{"compound": "In3GaAl4Sb3As5", "space_group": "Pm", "method": "vdW-DF2", "In₃GaAl₄Sb₈–In₃GaAl₄As₈ mixing energy (Pm endmembers as reference) [meV per atom]": 17.36}